With DFT (LDA), we obtain for InGa2AlP4 in Cm a formation energy per atom of -0.37 eV per atom. Calculations on TiNb3 in P2/m with MACE-MPA-0 (machine-learned potential) yield a formation energy per atom of 0.01 eV per atom. Calculations on TaNbN2 in P-6m2 with LAK (remark: doubtful: it includes the strain energy of another functional's geometry) yield a formation energy per atom of -1.12 eV per atom. With SevenNet-0 (machine-learned potential), we obtain for In4AsSb3 in R3m a formation energy per atom of -0.13 eV per atom. Calculations on platinum disulfide in Pnnm with LAK (remark: doubtful: it includes the strain energy of another functional's geometry) yield a formation energy per atom of -0.18 eV per atom. In the lab, PtS2 (P-3m1) shows a formation enthalpy of -0.376 eV/atom (298 K). With PET-OMat-S (machine-learned potential), we obtain for TiBrCl in Fddd a formation energy per atom of -1.10 eV per atom. Calculations on BiSeS in C2/m with DFT-r2SCAN (remark: doubtful: it includes the strain energy of another functional's geometry) yield a formation energy per atom of -0.32 eV per atom. With PBE+U, we obtain for Sr4Mn3F14 in P-62m a formation energy per atom of -3.66 eV per atom. Calculations on scandium tantalate in P-4m2 with DFT-PBE yield a formation energy per atom of -3.09 eV per atom. With DFT (LDA), we obtain for zinc germanium nitride in R3m a formation energy per atom of -0.44 eV per atom. With DFT-PBEsol, we obtain for CuAuSn8 in C222 a formation energy per atom of -0.07 eV per atom. With PET-OMat-S (machine-learned potential), we obtain for MnGaS2I in P2/m a formation energy per atom of -0.32 eV per atom. With DFT-PBEsol, we obtain for TaVO5 in P21/m a formation energy per atom of -2.61 eV per atom. With DFT-PBE, we obtain for TiW3Al2C2 in P-3m1 (P-3m1 order with 17% unlike pairs) (remark: doubtful: it includes the strain energy of another functional's geometry) a formation energy per atom of -0.25 eV per atom. Calculations on La4N2S3 in Pnnm with DFT-PBE yield a formation energy per atom of -1.93 eV per atom. With DFT-PBEsol, we obtain for TaVN2 in P-6 a formation energy per atom of -1.23 eV per atom. With DFT-PBEsol, we obtain for Ba2TiRuO6 in P4/mmm (remark: doubtful: it includes the strain energy of another functional's geometry) a formation energy per atom of -2.54 eV per atom. With DFT (LDA), we obtain for LaScAl2O6 in Imm2 a formation energy per atom of -3.68 eV per atom. With AM05, we obtain for K2CuFeH6 in P4/mmm a formation energy per atom of 0.07 eV per atom. Calculations on In2GeSiO7 in Cm with SCAN (remark: doubtful: it includes the strain energy of another functional's geometry) yield a formation energy per atom of -2.19 eV per atom. With MACE-MPA-0+D3(BJ) (machine-learned potential), we obtain for ZnGaAlO4 in Imma a formation energy per atom of -2.41 eV per atom. Calculations on MgGeN2 in R3m with PW91 yield a formation energy per atom of -0.49 eV per atom. Calculations on BiRuAl2O6 in R3 with DFT-PBE yield a formation energy per atom of -1.80 eV per atom. Calculations on NaFeZn3F9 in P-6c2 with PBE+U yield a formation energy per atom of -2.59 eV per atom.